DFT results

Q: What does GFN1-xTB (tight binding) give for GeSi11 [C2] (+2.25% shear strain between [100] and [010])?
A: The effective mass of electrons is 0.36 m₀.

Task: estimate the LDA result for ordered NiSi0.25Ge0.75 [Pm] (biaxially strained by -2.4% in the (100) plane).
Answer: DOS near EF (about ±0.2 eV) 0.279 states/eV per atom, ΔE vs. the undeformed cell 8.393 meV atom⁻¹ and direction-averaged in-plane stress σip (positive for tension) -4.914 GPa

Task: estimate the r2SCAN result for In6NP5 [P31m].
Answer: V/N 23.7 Å³/atom

Task: estimate the GLLB-SC result for ordered Ga0.5Al0.5N [Pmn2_1] (biaxially strained by -3% in the (100) plane).
Answer: effective mass of electrons 0.29 m₀

Task: estimate the HSE06@PBE result for CsMgBr3 [P63/mmc] (on the lattice of CsCdBr3).
Answer: computed electronic band gap 5.27 eV

Q: What does SevenNet-0 (machine-learned potential) give for CaMn4O8 [R-3m] (biaxially strained by +1% in the (0001) plane)?
A: The V/N is 13.6 Å³/atom.

Task: estimate the SevenNet-l3i5 (machine-learned potential) result for CMoNbSi [R3m].
Answer: V/N 13.6 Å³/atom

Q: What does SevenNet-0 (machine-learned potential) give for As2BaCuRu [I-4m2] (+3% axial strain in the [001] direction)?
A: The ΔE vs. the undeformed cell is 1.718 meV atom⁻¹ and the uniaxial stress (+ tensile, − compressive) is 0.892 GPa.

Task: estimate the PET-OMat-S (machine-learned potential) result for AuCoSn2 [R3].
Answer: C44 37.98 GPa, Poisson's ratio νH in the Hill approximation 0.365, longitudinal wave speed cL in a polycrystal 3.640 km s⁻¹, transverse elastic wave velocity in the polycrystal 1.677 km s⁻¹ and θD^el 206.6 K

Q: What does HSEsol give for AlAs3Ga2In3P3 [P31m] (P31m-ordered, unlike-pair fraction 33%) (remark: doubtful: it includes the strain energy of another functional's geometry)?
A: The configurational energy relative to the ordered P31m structure containing 67% unlike pairs is 0.568 meV atom⁻¹.

Task: estimate the PBEsol result for AlPNAs [P-6m2] (on the lattice of AlBNAs).
Answer: DOS near EF (about ±0.2 eV) 0.211 states/eV per atom and mean carrier speed at the Fermi energy 12.24 10⁵ m/s

Task: estimate the SevenNet-0 (machine-learned potential) result for ordered NbAs0.25P0.75 [C2] (+3% shear, axes [001] and [010]).
Answer: ΔE vs. the undeformed cell 2.725 meV atom⁻¹ and shear stress τ 1.748 GPa

Q: What does PBEsol give for a sheet of hafnium oxide (HfO2)?
A: The wavenumber of the lowest-lying optical phonon at the Brillouin zone centre (negative if imaginary) is 301.1 1/cm.

Task: estimate the PET-OMAD-S (machine-learned potential) result for AsCu3Li3N [Pmmm].
Answer: compression modulus 44 GPa

Q: What does PBEsol+U give for cubic perovskite potassium nickel trifluoride ((001) plane strained biaxially by +1.5%, remaining dimensions unchanged) (remark: not the ground state)?
A: The magnetic moment per atom is 0.40 Bohr magnetons per atom.

Task: estimate the PBEsol result for Al4MnTe8Zn [C2] ((001) plane strained biaxially by +1%, remaining dimensions unchanged).
Answer: highest spin moment of any atom 4.112 μ_B, ΔE vs. the undeformed cell 1.412 meV atom⁻¹ and direction-averaged in-plane stress σip (positive for tension) 0.735 GPa

Q: What does PBE give for Cu2GaInO4 [P-3m1] (remark: doubtful: the gap is so narrow that the bands may be crossed or inverted)?
A: The computed Eg^dir is 0.787 eV.

Task: estimate the rev-vdW-DF2 result for Sn2Ge2SeSTe2 [Pm] (+3% biaxial strain in the (001) plane) (remark: doubtful).
Answer: ΔE vs. the undeformed cell 10.75 meV atom⁻¹

Q: What does MACE-MPA-0 (machine-learned potential) give for Ba2O6TiZr [P4/mmm] (+0.5% axial strain in the [001] direction)?
A: The V/N is 14.3 Å³/atom.

Task: estimate the PBE result for BiCl6Cs2Li [Fm-3m] (at 4 GPa).
Answer: computed Eg^dir 3.994 eV

Task: estimate the PBEsol result for chromium nitride (CrN) [I4/mmm] (biaxially strained by -3% in the (001) plane).
Answer: perpendicular strain ε⊥ along the (001) normal 1.039 %

Q: What does PBEsol give for Al6CoRhRu4 [P4mm] ((001) plane strained biaxially by +2.25%, remaining dimensions unchanged)?
A: The ΔE vs. the undeformed cell is 18.72 meV atom⁻¹ and the direction-averaged in-plane stress σip (positive for tension) is 9.870 GPa.

Q: What does PBEsol give for LiS3Ta [R3c]?
A: The V/N is 18.6 Å³/atom.

Task: estimate the LDA result for CeBC [I4mm].
Answer: DOS near EF (about ±0.2 eV) 0.962 states/eV per atom and mean carrier speed at the Fermi energy 2.325 10⁵ m/s